Calculated properties

Calculations on a Fe interstitial in 4H-SiC (4H structure, charge state -2, defect density 1e20 cm^-3, orientationally averaged, electron-phonon scattering not included) with r2SCAN + T-matrix and Boltzmann transport (remark: this method missed its lab check on dopants that give free carriers; the defect's scattering is probably a little low) yield a lattice thermal conductivity (LTC) at T = 200 K of 328 W/mK, a lattice thermal conductivity (LTC) at T = 400 K of 142 W/mK and a lattice thermal conductivity (LTC) at T = 600 K of 96.2 W/mK.